PBEsol on HSE06 geometries predicts that interstitial H next to a Sn monovacancy in rutile SnO$_2$ [P4$_2$/mnm, No. 136] (charge -2, spin 1/2, about C1 symmetry, nucleus: Sn with 6 O at 1.95 to 2.09 Å, 4.74 Å from the atom with the most spin) (remark: the isotropic part lacks core polarization) has an a$_{iso}$(¹¹⁹Sn) of 30.8 MHz and an anisotropic ¹¹⁹Sn hyperfine coupling constant b (A∥ = a + 2b) of -1.82 MHz.